First-principles data

Calculations on a Se atom (bonded to 3 W at 2.49 to 2.51 Å; 3.5 Å from the defect's centre; 1.4 Å into the monolayer WSe2 from the other interface) at a Se vacancy (charge -2; 1.6 Å into the monolayer WSe2 from the interface) in a stack of monolayer WSe2 capped with amorphous HfO2 with HSE06 ΔSCF on HSE06+D3(BJ) geometries (remark: atoms' shifts narrowly missed their lab check; one small model of the interface) yield a core-level Se 3d binding-energy shift (relative to the same atom without the defect) of -0.92 eV.